Task: estimate the PET-OMat-S (machine-learned potential) result for a neutral missing Pd atom (next to 8 Pd and 4 Zr) in ZrPd₆Ga (space group P4/mmm) (relative to the pure elements, supercell of 32 atoms).
Answer: defect formation energy 1.92 eV

Q: What does PBEsol give for a neutral Si-on-Co antisite (next to 8 Si) in MoCo3Si5 (space group I-4m2) (36-atom cell, from the pure elements)?
A: The defect formation energy is 2.54 eV.